At the r²SCAN+rVV10 level, Pb4As2S6ICl [Pmn21] shows an electrons per atom (filled shells, S 3p) of 4.5, a band centre from the valence band top (filled shells, S 3p) of -2.30 eV, an electrons per atom (filled shells, I 5p) of 5.3, a band centre from the valence band top (filled shells, I 5p) of -1.79 eV, an electrons per atom (filled shells, Cl 3p) of 5.5 and a band centre from the valence band top (filled shells, Cl 3p) of -2.49 eV.